At the r2SCAN meta-GGA level, Ba2Cu2SbO6 [C2/m] shows a formation energy per atom of -1.84 eV atom⁻¹. At the r2SCAN meta-GGA level, CsTaTeO$_{6}$ [P312] shows a formation energy per atom of -2.06 eV atom⁻¹. According to r2SCAN meta-GGA, Sc$_{4}$PtGaO (scandium platinum gallium oxide) [Cmcm] has a formation energy per atom of -1.51 eV atom⁻¹. According to r2SCAN meta-GGA, CaVF$_{7}$ (calcium vanadium fluoride) [P2$_{1}$/m] has a formation energy per atom of -3.30 eV atom⁻¹. At the r2SCAN meta-GGA level, intermetallic Pd$_{3}$Pt$_{2}$Cu [P4/mmm] shows a formation energy per atom of -0.06 eV atom⁻¹. At the r2SCAN+U level, YNiNpO$_{6}$ (yttrium nickel neptunium oxide) [P$\bar{3}$1c] shows a formation energy per atom of -2.76 eV atom⁻¹. According to r2SCAN+rVV10, KBeVTe$_{3}$ (potassium beryllium vanadium telluride) [P2$_{1}$/m] has a formation energy per atom of -0.70 eV atom⁻¹. At the r2SCAN meta-GGA level, Mn$_{4}$CoAuN$_{2}$ (manganese cobalt gold nitride) [P$\bar{6}$m2] shows a formation energy per atom of -0.33 eV atom⁻¹. According to r2SCAN+U+rVV10, NaCu$_{2}$MnBr$_{6}$ (sodium copper manganese bromide) [C2/c] has a formation energy per atom of -0.89 eV atom⁻¹. According to r2SCAN+rVV10, PbO (lead monoxide) [Aem2] has a formation energy per atom of -1.24 eV atom⁻¹. In experiments on PbO (litharge, P4/nmm), the formation enthalpy is -217.3 kJ/mol (298 K). At the r2SCAN meta-GGA level, Ce3Co11B4 [P6/mmm] shows a formation energy per atom of -0.27 eV atom⁻¹. At the r2SCAN meta-GGA level, CuNi$_{5}$Se$_{8}$ (copper nickel selenide) [F$\bar{4}$3m] shows a formation energy per atom of -0.35 eV atom⁻¹.